Calculated properties

At the r2SCAN+rVV10 level, the etch step *GaF2 + *O + HF(g) + H2O(g) → *GaF2-F + *O-H + H2O(g) (HF splitting its H-F bond over GaF2 and O, with H2O as the proton's relay) on fluorinated β-Ga₂O₃(010) with 2.9 terminal and 8.7 bridging F per nm² (at a site with one Ga that starts bonded to F at 1.75, F at 1.99, O at 1.87, O at 1.87 and O at 2.05 Å, 1.37 nm² cell) (remark: the surface is metastable, as it has a lower form; charges from the smooth valence density) shows a transition-state Bader charge q of the reacting gallium atom of 2.08 e and a transition-state Bader charge q of the reacting fluorine atom of -0.74 e.
According to r2SCAN+rVV10, the etch step *GaF + *NH + HF(g) + H2O(g) → *GaF-F + *NH-H + H2O(g) (HF splitting its H-F bond over GaF and NH, with H2O as the proton's relay) on F/H-terminated GaN(10-10) (one F per surface Ga, one H per surface N) (0.99 nm² surface cell) (remark: the saddle covers only a later part of the step; charges from the smooth valence density) has a transition-state Bader charge q of the reacting gallium atom of 1.84 e, a transition-state Bader charge q of the reacting nitrogen atom of -1.57 e, a transition-state Bader charge q of the reacting fluorine atom of -0.78 e and a transition-state Bader charge q of the reacting oxygen atom of -1.28 e.
According to r2SCAN+rVV10, the etch step CH2F2(g) → CH2F (on 1 Sb) + F (on 1 Ga) (CH2F2 breaking its C-F bond) on unpassivated GaSb(110) surface (1.58 nm² surface cell) (remark: charges from the smooth valence density) has a transition-state Bader charge q of the reacting gallium atom of 0.64 e, a transition-state Bader charge q of the reacting carbon atom of 0.71 e and a transition-state Bader charge q of the reacting fluorine atom of -0.68 e.